Calculated properties

Q: What does r2SCAN give for Sb_{N} in AlN (net spin moment: 1 μB for charge +1, 0 μB for charge 0) (remark: such energies were too low in their lab check)?
A: The vertical emission energy if radiative (electron capture at charge +1) is 2.66 eV, the vertical photoionization energy (electron release from charge 0) is 4.06 eV, the vertical emission energy if radiative (hole capture at charge 0) is 0.85 eV and the vertical photoionization energy (hole release from charge +1) is 2.25 eV.

Q: What does r2SCAN molecular dynamics give for one impact of a neutral 25 eV Ne atom on F-passivated 2×1 Si(100) surface with each dimer atom capped by a single F (θi = 0°, b = 1.31 Å from Si at −2.5 Å and 0.63 Å from Si at −3.9 Å relative to the top, T_slab = 0 K) (remark: one trajectory, not a mean)?
A: The kinetic energy of the atoms that stay (at the run's end, after 557 fs) is 3.71 eV, the gain in potential energy (at the run's end, after 557 fs) is 9.74 eV and the energy carried off by the damping that stands for the surrounding solid (at the run's end, after 557 fs) is 11.47 eV.

Q: What does HSE06 give for a Si atom (bonded to 4 O at 1.60 to 1.80 Å; 3.3 Å from the defect's centre; 1.6 Å into the amorphous SiO2 from the interface) at an O vacancy with added H (charge +3; 0.3 Å into the amorphous InGaZnO4 from the interface) in a stack of amorphous InGaZnO4 capped with amorphous SiO2 (model no. 2) (remark: one small model of the interface; includes a wider rearrangement of the stack; atoms move off their sites; the passivant doesn't stay bonded at the defect)?
A: The intrinsic-atomic-orbital (IAO) charge of Si (ground state) is 1.79 e.

Q: What does rev-vdW-DF2//r2SCAN+rVV10 give for the reaction ScI* + F* + HI(g) → ScI2* + HF(g) at a top Sc atom (originally bonded to 5 F) on fivefold-coordinated site on ScF3(100) (surface area of 1.62 nm² per cell) (remark: not checked against measurements; a state may be metastable; includes a rearrangement of the surface)?
A: The reaction energy of the ligand's uptake is 0.34 eV.

Task: estimate the PBEsol on r2SCAN geometries result for vacancy-assisted Sb migration in cubic ZrN [Fm-3m] (substitutional on the Zr site, paired with V_Zr) (remark: not checked against measurements; activation energies built on it missed their lab check).
Answer: migration barrier (in all three dimensions) 4.26 eV and top of the highest hop in which the guest moves (above the lowest guest-vacancy pair) 1.79 eV

Task: estimate the r2SCAN+rVV10//rev-vdW-DF2 result for HCOOH adsorbed on Mo(110) precovered with 3.6 PF3 per nm² (1.12 nm² cell) (remark: the same calculation in rev-vdW-DF2 missed its lab check on clean surfaces).
Answer: adsorption energy (negative if bound) -2.09 eV and change in adsorption energy from the clean surface (positive if weaker) -0.15 eV

Task: estimate the DD-PBE0 on HSE06 geometries result for Os on Sn's site in rutile SnO2 [P42/mnm] (charge +3, spin 1/2, about D2h symmetry, nucleus: Sn with 6 O at 2.03 to 2.23 Å, 3.8 Å from the atom with the most spin, mean of 4 alike) (remark: the isotropic part lacks core polarization).
Answer: isotropic ¹¹⁹Sn hyperfine coupling a -15.4 MHz and axial ¹¹⁹Sn hyperfine coupling b (A∥ = a + 2b) -3.53 MHz

Task: estimate the r2SCAN result for substitutional Co on the Ga site at a pure-edge threading dislocation (b = a) in hexagonal GaN [P63mc] (Burgers vector 1/3⟨11-20⟩, line along [0001], glide plane (1-100), core structure: 8 ring, one defect per 10.4 Å of line) (remark: this method missed its lab check in Si; the clean core has a lower form, which was corrected for).
Answer: binding energy to the dislocation (positive if they attract, Fermi level 0.5 eV above the valence band) 1.09 eV and binding energy to the dislocation (positive if they attract, Fermi level 2.03 eV above the valence band) 0.89 eV

Q: What does r2SCAN on r2SCAN+rVV10 geometries give for a slab model of the orthorhombic Pca21 ZrO2 (001) surface (free-standing, 6 cation layers) (polar axis: c, cell: 1x2 (53 Å²), adsorbates per cell: 2 each of OH⁻ (positive face) and H⁺ (negative face), dopants per cell: 2 Sc on Zr sites (middle layers), O vacancies per cell: 1) (remark: not checked against measurements; the doped film is only metastable; includes a lasting rearrangement of the host; includes a rearrangement of a face; sensitive to the arrangement of H; its sign can depend on which middle layer the dopants took)?
A: The change on doping in the vacuum-level step (polarization's positive face minus polarization's negative face) is -1.37 eV.

Q: What does r2SCAN on HSE06 geometries give for the (Y_{Zr}–Hf_{Zr}) defect complex in monoclinic ZrO2 (charge +1, spin 1, about C1 symmetry, nucleus: O with 2 Zr at 2.01 to 2.14 Å and 1 Y at 2.17 Å, 2.83 Å from the atom with the most spin) (remark: in a test radical the isotropic part was over 25% off the all-electron value)?
A: The isotropic ¹⁷O hyperfine coupling a is -5.21 MHz and the axial ¹⁷O hyperfine coupling b (A∥ = a + 2b) is -4.14 MHz.

Q: What does r2SCAN+rVV10 give for a loss peak (mostly the O-H stretch of hydrogen-bonded OH bonded to Si) in the infrared difference spectrum (after less before, reacting groups only, field normal to the surface, 20 cm-1 line width) of the step O-H* + O-MoCl4* → (O)2MoCl3* + HCl (earlier: MoCl5 binds at O-H and loses Cl as HCl) on a-SiO2 with 4.1 surface OH sites per nm² (in-plane cell area of 1.5 nm²) (remark: not checked against measurements; one small patch, and a learned potential made the glass; the product may have lower forms)?
A: The infrared intensity lost (per cell, as that of one line of the same height) is 120 km/mol.

Task: estimate the r2SCAN+rVV10//rev-vdW-DF2 result for cyclo[C(CH2)CHCHCHCH] adsorbed on Al-terminated D023-ZrAl3(110) (remark: the same calculation in rev-vdW-DF2 missed its lab check on binding energies).
Answer: harmonic free energy of adsorption at 10 Pa (200 °C) -0.83 eV, harmonic free energy of adsorption at 10 Pa (300 °C) -0.56 eV and harmonic free energy of adsorption at 10 Pa (400 °C) -0.31 eV

Q: What does LDA give for P42/nmc-phase Hf0.5Zr0.5O2 whose cation sites are 6.25% Al and whose anion sites are 3.12% F (σ = 0, single SQS configuration, Hf15Zr15Al2O62F2) (remark: the same calculation in r2SCAN+rVV10 missed its lab check)?
A: The mean static permittivity (at fixed strain) is 39.1, the lowest principal static permittivity (at fixed strain) is 19.7, the middle principal static permittivity (at fixed strain) is 45.9 and the highest principal static permittivity (at fixed strain) is 51.8.

Q: What does r2SCAN on r2SCAN+rVV10 geometries give for the reaction Ge-O + HCl → Ge-Cl + H-O of one molecule with one Ge-O bond in amorphous GeO2 (at one 1.75 Å bond picked as typical, with the attacked Ge bonded to 4 O, and the leaving O to 2 Ge at an angle of 126° to the bond) (remark: not checked against measurements; a learned potential made the glass)?
A: The energy of the molecule beside the bond before it reacts (relative to the free gas and the empty glass) is -0.12 eV.

Q: What does ωB97X-D3(BJ) give for gaseous TaCp2(OH)3?
A: The dipole moment is 2.22 D.

Task: estimate the HISS result for the (Vac_{C}–Sc_{Si}) defect complex in 4H-SiC [P63mc] (hk configuration, C(h) and Si(k) sites, total magnetic moment 0 μ_B for q = -1 and 1 μ_B for q = -2) (remark: the spin is unsure; a lower electronic state was found; such values missed their lab check).
Answer: emission width at 0 K (hole capture at charge -2) 0.41 eV

Task: estimate the TASK on r2SCAN+rVV10 geometries result for 2H-MoTe2 (P63/mmc) with Nb on 4.17% of the Mo sites (5.4×10²⁰ cm⁻³) (bulk layered crystal, periodic array of neutral dopants, at the undoped r2SCAN+rVV10 lattice, no spin-orbit coupling) (remark: not checked against measurements).
Answer: number of free holes per dopant 1

Task: estimate the r2SCAN result for F interstitial in amorphous In-Zn-O (In:Zn = 1:1) (-1 charge state, F as fluoride coordinated to Zn (2.06 Å) and In (2.12 Å)) (remark: a learned potential made the glass).
Answer: highest harmonic wavenumber of the defect's atoms, with the host held 398 cm-1 and Bader charge of that F -0.80 e

Task: estimate the PBE0-D3(BJ)//ωB97X-D3(BJ) result for the gas-phase ion-pair formation e⁻ + MgCp(OtBu) → MgCp⁺ + OtBu⁻ + e⁻ (remark: not checked against measurements).
Answer: thermochemical threshold energy at 0 K 8.86 eV

Task: estimate the PBEsol result for Al substituting for Si at the (103)[010] symmetric tilt grain boundary in C11b WSi2 (one solute atom per 1.00 nm²) (remark: not checked against measurements).
Answer: segregation energy from a substitutional site in bulk WSi2 (negative if bound) (most stable site) -0.29 eV

Task: estimate the LAK on r2SCAN geometries result for an H atom (neighbours Zn at 1.67 Å (which has 3 O), Zn at 1.74 Å (4 O); nearest O at 2.51 and 2.56 Å) at an O vacancy with one H 2.2 Å away (charge -1; as H on metal; the missing O was bonded to 1 In and 3 Zn; the metals nearest to the vacant site are Zn at 1.6 Å, In at 1.9 Å, Zn at 2.1 Å, Zn at 2.2 Å and Zn at 3.2 Å) in amorphous In-Zn oxide (In:Zn = 1:3) (remark: such values missed their lab check, which had only other elements; a learned potential made the glass; the structure isn't a minimum in HSE06; it may ionize in a larger cell; metals trap two of the electrons, and in HSE06 such forms are almost never as stable as charge +1).
Answer: quadrupole coupling C_Q of ²H 0.049 MHz and field-gradient asymmetry η 0.52

Task: estimate the B3LYP-D4/C-PCM result for Si-O scission by HF2⁻(aq) in Si(OH)3-OSi(CH3)3 (silylated oxide/low-k cluster model) (with 3 extra explicit water molecules and 1 M etchant, via an associative route) (remark: this method missed its lab check).
Answer: Gibbs energy rise at 25 °C (between the two points that set ωB97M-V's barrier) 85.2 kJ/mol

Task: estimate the DD-PBE0 on HSE06 geometries result for Bi on Al's site in alpha-Al2O3 [R-3c] (charge +1, spin 1/2, about C3 symmetry, nucleus: Bi with 6 O at 2.08 to 2.22 Å, part of the defect and with the most spin) (remark: the isotropic part lacks core polarization).
Answer: isotropic ²⁰⁹Bi hyperfine coupling a 31509 MHz and axial ²⁰⁹Bi hyperfine coupling b (A∥ = a + 2b) 43.6 MHz

Q: What does r2SCAN give for a single oxygen vacancy near the interface between (100)-oriented orthorhombic HfO2 and the amorphous SiO2 beneath it (5.0 Å into the amorphous SiO2 from interface 1, total charge +1, reaction: Si-H-Si → Si-Si + H on a nearby anion) (remark: one path at one site in one model; may include a change elsewhere in the stack; not checked against measurements)?
A: The forward barrier is 1.53 eV.

Task: estimate the CCSD(T)//ωB97X-D3(BJ) result for the gas-phase insertion reaction of SiHCl with HfF4 giving Hf(SiHClF)F3 (remark: the same calculation in ωB97M-V missed its lab check on transition metals' reaction enthalpies; an atom bridges the metal and another atom in the product).
Answer: reaction enthalpy at 298 K -96.3 kJ/mol

Task: estimate the r2SCAN result for Br bound to the Ta vacancy in hexagonal TaN [P-6m2] (Br with 6 N and 7 Ta neighbors) (remark: rough, from a coarse k-mesh).
Answer: relaxation volume 5.8 Å³

Q: What does r2SCAN-D4//ωB97X-D3(BJ) give for the gas-phase dissociative electron attachment e⁻ + BH(iPr)2 → B(iPr)2⁻ + H (remark: not checked against measurements)?
A: The thermochemical threshold energy at 0 K is 4.12 eV.

Q: What does r2SCAN with semicore states give for an O atom (bonded to 1 Ga and 2 Zn at 1.79 to 1.93 Å) in a-InGaZnO (In:Ga:Zn = 1:3:6) (defect-free quenched configuration #5) (remark: such values missed their lab check; a learned potential made the glass)?
A: The quadrupole coupling C_Q of ¹⁷O is 5.27 MHz.

Q: What does HSE06 at r2SCAN's lattice give for the (H_{i}–N_{O}) defect complex in MgO (charge +1, Cs but nearly C3v symmetry, local vibrational mode: the 3rd highest of 3, a bend or wag of H across its bond to N)?
A: The harmonic wavenumber is 970 cm-1.

Q: What does harmonic transition-state theory on optB88-vdW//rev-vdW-DF2 give for the reaction SiH2I2* → SiHI2* + H* on Si-terminated TaSi2(10-12) precovered with 7.9 Br per nm² (1.53 nm² cell) (remark: the same calculation in rev-vdW-DF2 missed its lab check on clean surfaces' barriers; the surface itself rearranges; the layer has a lower arrangement that the search missed; the layer rearranges into a higher form than its reference, and a lower one may exist; may include a further rebuilding of the surface; the barrier may be far too high, as the top wasn't joined to the reactant; no saddle, as the path falls straight to the products)?
A: The log10 of the backward rate constant in s⁻¹ (300 °C, per site at unit coverages) is -1.6.

Q: What does r2SCAN+rVV10 on rescaled r2SCAN geometries give for interstitial O in HfB2 [P6/mmm] (most stable site, O next to 1 B, O taken from H2O with release of H2) (remark: not checked against measurements)?
A: The solution energy (without zero-point energy) is 4.26 eV and the solution energy (with zero-point energy from r2SCAN) is 4.09 eV.

Task: estimate the r2SCAN result for an In atom (bonded to 6 O; 2.45 Å from the defect) at an O vacancy (charge +2; the missing O was bonded to 2 In and 1 Ga; nearest metals Ga at 2.1 Å, In at 2.4 Å, In at 2.4 Å, Zn at 2.9 Å and In at 3.5 Å) in a-InGaZnO (In:Ga:Zn = 10:1:1) (remark: such values missed their lab check, which had only other elements; a learned potential made the glass).
Answer: quadrupole coupling C_Q of ¹¹⁵In 98 MHz and field-gradient asymmetry η 0.70